r2SCAN + SOC run on Ti3VRh2 in P4/mmm finished: m_orb(V) for M ∥ [110] = -0.014 Bohr magnetons